First-principles data

Compound  Symmetry  System  Theory  Remark  Result
FePtSi  #194  -  r2SCAN meta-GGA  -  total magnetic moment per atom 0.94 μB/atom
PbSbF5  #9  -  DFT-LDA  doubtful: it includes the strain energy of another functional's geometry  formation energy from the elements -2.50 eV/atom
CH3Cl3Sn  Pnma  -  DFT-LDA  doubtful  direction-averaged hole mass mh (harmonic mean) 2.072 m₀
RuCoNi2  #44  -  DFT (PBEsol)  -  theoretical Eg 0.00 eV
Lu2SeO5  #39  -  SG4  -  theoretical Eg 3.01 eV
Pt6In8Si  #148  -  DFT-LDA  -  electronic DOS in a window of about ±0.4 eV centered on the Fermi energy 0.269 states/eV per atom
CaAu3Ni2  #191  -  r2SCAN meta-GGA  -  C33 225.0 GPa; C44 55.98 GPa; maximum local spin moment 0.289 μ_B; ν (Hill average) 0.321; longitudinal wave velocity of the polycrystalline aggregate 4.064 km s⁻¹; shear sound speed (polycrystalline) 2.086 km s⁻¹
PtAu5  #189  -3% uniaxial strain along [1-100], other dimensions held  r2SCAN meta-GGA  -  theoretical Eg 0.00 eV
Mg2RhCuO6  R3  -  r2SCAN meta-GGA  -  average volume per atom 9.9 A^3/atom
Tl2CaPbBr6  #225  -  r2SCAN meta-GGA  -  average volume per atom 38.4 A^3/atom
Ag9Al5Si  R3  -  HSE06 hybrid DFT  -  formation energy from the elements 0.04 eV/atom
ordered HfTe0.25Se0.75  #5  -1.6% biaxial strain in the (010) plane  r2SCAN meta-GGA  -  theoretical Eg 0.00 eV
MnPd8  #139  spins alternating (101) planes  HSE12s  doubtful: it includes the strain energy of another functional's geometry  energy referenced to the solution from a ferromagnetic initial guess 162.6 meV per Mn atom
ordered Sn0.5Si3Ge2.5C  #160  at 3 GPa  r2SCAN meta-GGA  -  unit-cell edge length a 3.724 angstrom; unit-cell edge length c 64.20 angstrom; density 4.358 g/cc; mean nearest-neighbour (NN) spacing 2.183 angstrom; shortest Si–neighbor distance in the first coordination shell 1.876 angstrom; longest Si–X distance (X = first-shell neighbor) 2.364 angstrom
Ca3Ag3BiP2  #174  -  PET-MAD-S 1.6 (machine-learned potential)  -  C44 36.98 GPa; ν (Hill average) 0.255; longitudinal wave velocity of the polycrystalline aggregate 4.183 km s⁻¹; shear sound speed (polycrystalline) 2.400 km s⁻¹; Debye characteristic temperature from elastic data 283.3 K
C2H9N4Te4P  #9  at 2.5 GPa  r2SCAN+D3(BJ)  -  direction-averaged hole mass mh (harmonic mean) 0.927 m₀
Ga6O  #166  -  r2SCAN meta-GGA  -  average volume per atom 20.4 A^3/atom
Y2In4O9  Cm  -1% biaxial strain in the (001) plane  HSE06 hybrid DFT  -  theoretical Eg 3.17 eV
CuHg2AlTe4  #31  -3% uniaxial strain along [100]  DFT (PBEsol)  -  absorption edge at α = 10 μm⁻¹ 1.665 eV; reflectivity at 589 nm 40.35 %; index of refraction at 589 nm 4.028; imaginary part of the refractive index at 589 nm 1.316; index of refraction at 193 nm 1.317; imaginary part of the refractive index at 193 nm 2.124
C10H16N2O8Pd  P1  at 1.5 GPa  rVV10  -  longest C–X distance (X = first-shell neighbor) 1.499 angstrom; relative volume variation -5.661 %
BaAu2Pb2  #11  -  r2SCAN meta-GGA  -  unit-cell edge length a 5.036 angstrom; b 4.887 angstrom; unit-cell edge length c 11.60 angstrom; density 11.01 g/cc; mean nearest-neighbour (NN) spacing 2.982 angstrom; conventional unit cell angle β 91.80 degrees
CuAgGa2Se4  #5  -  r2SCAN meta-GGA  -  theoretical Eg 0.56 eV
ordered Rb1.5K0.5CuSb  #6  -  DFT (PBEsol)  doubtful: the cells may differ in a second way, such as a distortion that only some of them made, so their differences needn't come from the stated change  me* 0.45 m₀
CuAuSn8  #21  +0.8% biaxial strain in the (010) plane  DFT (PBEsol)  -  theoretical Eg 0.00 eV